Calculated properties

HSE06 predicts that a neutral In-on-Sc antisite in ScRhIn5 (space group P4/mmm) (28-atom cell) has a density of states N(E) averaged over approximately EF ± 0.4 eV of 0.316 states/eV per atom.
r2SCAN+SOC predicts that a neutral F monovacancy (V_F) (next to 1 Na and 1 Nb) in Cs2NaNbOF5 (space group I4mm) (simulation box of 30 atoms) (remark: doubtful: the average over energy may be far from the value at the Fermi level itself, and can even change the other way) has a density of states N(E) averaged over approximately EF ± 0.4 eV of 0.313 states/eV per atom.
r2SCAN+SOC predicts that a Mo atom occupying a Pd lattice site (Mo_Pd) in L12 PdCu3 (12.5% Mo-doped) has a density of states N(E) averaged over approximately EF ± 0.4 eV of 0.472 states/eV per atom.
r2SCAN+SOC gives a neutral Ga vacancy in ZrRuCoGa (space group F-43m) (32-atom cell) a density of states N(E) averaged over approximately EF ± 0.4 eV of 0.462 states/eV per atom.
r2SCAN gives an In atom occupying a Sc lattice site (In_Sc) in Sc2Zr3N4 (space group P-3m1) (1-in-8 replacement) a density of states N(E) averaged over approximately EF ± 0.4 eV of 0.336 states/eV per atom.
r2SCAN gives a neutral H interstitial in Mn5BGe3 (space group P63/mcm) (36-atom cell) a density of states N(E) averaged over approximately EF ± 0.4 eV of 0.364 states/eV per atom, a spin polarization near EF of -19.85 %, a net spin magnetisation per cell of 52.28 μB and a maximum local spin moment of 2.908 μB.
SOGGA gives Pt7Cu (space group Fm-3m) a density of states N(E) averaged over approximately EF ± 0.4 eV of 1.208 states/eV per atom.
r2SCAN predicts that Pd3Te8 (space group R-3) has a density of states N(E) averaged over approximately EF ± 0.4 eV of 0.504 states/eV per atom.
vdW-DF2 predicts that a neutral Zr vacancy in Hf5ZrN6 (space group R32) (48-atom cell) has a density of states N(E) averaged over approximately EF ± 0.4 eV of 0.258 states/eV per atom.
r2SCAN predicts that a Sr atom occupying a Ba lattice site (Sr_Ba) in Ba4Fe3PbO12 (space group Im-3m) (1-in-8 replacement) has a density of states N(E) averaged over approximately EF ± 0.4 eV of 0.104 states/eV per atom, a net spin magnetisation per cell of 23.97 μB and a maximum local spin moment of 3.335 μB.
HSE06 predicts that a neutral Ta monovacancy (V_Ta) in Zr3TaSi2 (space group Fmm2) (simulation box of 36 atoms) has a density of states N(E) averaged over approximately EF ± 0.4 eV of 0.414 states/eV per atom.
r2SCAN predicts that Hf2Nb2C3 (space group P-1) has a density of states N(E) averaged over approximately EF ± 0.4 eV of 0.305 states/eV per atom.
r2SCAN gives a neutral Te-on-Ti antisite (7-fold site) in Ti2Te3 (space group R-3) (30-atom cell) a density of states N(E) averaged over approximately EF ± 0.4 eV of 0.756 states/eV per atom.
r2SCAN gives Ir substituting for Au in Nb3Au2 (space group I4/mmm) (10% Ir) a density of states N(E) averaged over approximately EF ± 0.4 eV of 0.656 states/eV per atom.
r2SCAN predicts that cubic Ti2C has a density of states N(E) averaged over approximately EF ± 0.4 eV of 0.499 states/eV per atom.
r2SCAN predicts that a neutral Zn monovacancy (V_Zn) in BaZnAl3 (space group I4mm) (simulation box of 45 atoms) has a density of states N(E) averaged over approximately EF ± 0.4 eV of 0.347 states/eV per atom.
r2SCAN gives a neutral Mo vacancy (site 1 of 2) in BaMoO3 (space group R-3m) (30-atom cell) a density of states N(E) averaged over approximately EF ± 0.4 eV of 0.239 states/eV per atom, a spin polarization near EF of 73.54 % and a maximum local spin moment of 0.999 μB.
LDA predicts that Ce substituting for Zr in AlB2-type ZrB2 (space group P6/mmm) (1 in 8) has a density of states N(E) averaged over approximately EF ± 0.4 eV of 0.286 states/eV per atom.
PBEsol predicts that Ba2PdCu3Sb4 (space group C222) (remark: doubtful) has a density of states N(E) averaged over approximately EF ± 0.4 eV of 0.368 states/eV per atom.
PBEsol predicts that MgAl3Sc2Cd2 (space group Immm) has a density of states N(E) averaged over approximately EF ± 0.4 eV of 0.479 states/eV per atom.
r2SCAN+SOC gives a neutral Hf-on-Ti antisite (site 2 of 2) in HfTi3Mo4C8 (space group P2/m) (32-atom cell) a density of states N(E) averaged over approximately EF ± 0.4 eV of 0.314 states/eV per atom.
r2SCAN+SOC gives Ca2Ni3AlSi4 (space group P-4m2) a density of states N(E) averaged over approximately EF ± 0.4 eV of 0.386 states/eV per atom.
MS0 predicts that a neutral W vacancy (8-fold site) in Ta3W2Mo (space group Pm) (36-atom cell) has a density of states N(E) averaged over approximately EF ± 0.4 eV of 0.795 states/eV per atom.
r2SCAN predicts that a Bi atom occupying a P lattice site (Bi_P) in Ta3AsP2 (space group P-6m2) (1-in-8 replacement) has a density of states N(E) averaged over approximately EF ± 0.4 eV of 0.194 states/eV per atom.